Simulation summary

nickel aluminum bismuth antimonide Ni₁₂Al₂BiSb [Fmm2], Zn_Al defect, substitution level 1/4 / DFT-PBEsol / substitution energy: 1.11 eV
MoReS₃Te [P3m1], Sb_Te defect, substitution level 1/4 / DFT-PBE (remark: doubtful: it includes the strain energy of another functional's geometry) / substitution energy: -0.26 eV
hafnium tungsten oxide HfWO₄ [Cmmm], In_W defect, substitution level 1/4 / PET-OMAD-S (machine-learned potential) / substitution energy: -1.46 eV
zirconium tungsten aluminum carbide ZrWAlC [P-6m2], Nb_Zr defect, substitution level 1/8 / DFT-PBEsol / substitution energy: 0.20 eV
titanium silicide TiSi [Cmmm], W_Ti defect, substitution level 1/16 / revPBE (remark: doubtful: it includes the strain energy of another functional's geometry) / substitution energy: 1.28 eV
Ge₃Si₃N₈ [P-6], O_N defect (next to 2 Ge and 1 Si), substitution level 1/16 / DFT-PBEsol / substitution energy: -0.03 eV
scandium gallium aluminum nitride Sc₃GaAl₂N₆ [P1], Hg_Al defect (site 1 of 2), substitution level 1/4 / optB86b-vdW (remark: doubtful: it includes the strain energy of another functional's geometry) / substitution energy: 6.44 eV
LiYCu₄ intermetallic [F-43m], Cd_Cu defect, substitution level 1/16 / vdW-DF (remark: doubtful: it includes the strain energy of another functional's geometry) / substitution energy: 0.35 eV
SnCd₂Se₂Te [P3m1], P_Se defect (next to 3 Cd and 3 Sn), substitution level 1/8 / DFT-PBE (remark: doubtful: it includes the strain energy of another functional's geometry) / substitution energy: 1.16 eV
AlBNP [P3m1], Pb_Al defect, substitution level 1/9 / DFT (LDA) (remark: doubtful: it includes the strain energy of another functional's geometry) / substitution energy: 4.20 eV
zirconium nitride ZrN [P-3m1], C_N defect, substitution level 1/18 / MACE-MPA-0 (machine-learned potential) / substitution energy: 1.73 eV
titanium platinum aluminum phosphide Ti₂Pt₂AlP [R3m], Au_Pt defect (next to 1 Al, 3 P and 4 Ti), substitution level 1/8 / PET-OMat-S (machine-learned potential) / substitution energy: 1.62 eV
In₃Ga₃P₂As₄ [P2], N_P defect, substitution level 1/4 / PET-MAD-S 1.6 (machine-learned potential) / substitution energy: 1.40 eV
BiSb₃Se₂Te₄, Pb_Sb defect (site 1 of 3) in a sheet, substitution level 1/6 / r²SCAN+rVV10 (remark: doubtful: it includes the strain energy of another functional's geometry) / substitution energy: -0.03 eV
AuCu3-type LaSn₃, Ce_La defect, substitution level 1/8 / DFT-PBEsol / substitution energy: 0.22 eV
galena (PbS) [Fm-3m], Sn_Pb defect, substitution level 1/16 / LAK (remark: doubtful: it includes the strain energy of another functional's geometry) / substitution energy: 0.89 eV
Ga₄AlN₃P₂ [Cm], Si_N defect (next to 3 Al and 1 Ga), substitution level 1/9 / DFT-PBE (remark: doubtful: it includes the strain energy of another functional's geometry) / substitution energy: 2.67 eV
H₆AlO₄Cl [C2/c], S_Cl defect, substitution level 1/4 / RPBE (remark: doubtful: it includes the strain energy of another functional's geometry) / substitution energy: 3.09 eV
Ga3PAs2 [P3m1], Zn substituting for Ga (next to 3 As and 1 P), 1 in 12 / vdW-DF (remark: doubtful: it includes the strain energy of another functional's geometry) / substitution energy: 0.53 eV
HfGa2-type TiAl₂, Hf_Ti defect, substitution level 1/8 / PET-MAD-S 1.6 (machine-learned potential) / substitution energy: 0.17 eV
Li2ZrTeO6 [R3], Nb substituting for Te, 1 in 4 / DFT-PBE (remark: doubtful) / substitution energy: -4.02 eV
tungsten molybdenum selenide WMoSe₄, P_Se defect (next to 2 Mo and 1 W) in a sheet, substitution level 1/24 / DFT-PBE (remark: doubtful: it includes the strain energy of another functional's geometry) / substitution energy: 1.37 eV
magnesium tin arsenide MgSnAs₂ [R3m], Ge_As defect (next to 3 Mg and 1 Sn), substitution level 1/14 / PBE+D3(BJ) (remark: doubtful: it includes the strain energy of another functional's geometry) / substitution energy: 1.71 eV
SnSi₂Ge₃ [P3m1], vanadium-for-Sn substitution, substitution level 1/4 / DFT-PBEsol (remark: doubtful: it includes the strain energy of another functional's geometry) / substitution energy: 1.57 eV
CaCuO2 [P4/mmm], Y substituting for Ca, 1 in 8 / SCAN (remark: doubtful: it includes the strain energy of another functional's geometry) / substitution energy: -2.28 eV
CoCuAl intermetallic [F-43m], Pd_Cu defect, substitution level 1/8 / DFT-PBEsol / substitution energy: -0.47 eV
InAl2Sb3 [P1], Zn substituting for Al (site 4 of 4), 1 in 8 / DFT-PBEsol (remark: doubtful: it includes the strain energy of another functional's geometry) / substitution energy: 0.82 eV
Cd₃Hg₃Se₂Te₄ [P1], Cl_Se defect (site 1 of 2), substitution level 1/4 / DFT-PBEsol / substitution energy: 0.14 eV
AuZnGa intermetallic [P31m], In_Au defect (next to 6 Ga and 3 Zn), substitution level 1/9 / r²SCAN+SOC (remark: doubtful: it includes the strain energy of another functional's geometry) / substitution energy: 1.43 eV
InGa3Se4 [P3m1], S substituting for Se (site 3 of 4), 1 in 16 / PBE+rVV10L (remark: doubtful: it includes the strain energy of another functional's geometry) / substitution energy: -0.16 eV
hafnium zirconium oxide HfZr₃O₈ [Amm2], Y_Zr defect (site 1 of 2), substitution level 1/6 / MACE-MPA-0 (machine-learned potential) / substitution energy: 1.26 eV
Al₄Se₃S [P3m1], Ge_Al defect (site 3 of 4), substitution level 1/16 / PBE+D3(BJ) (remark: doubtful) / substitution energy: 1.55 eV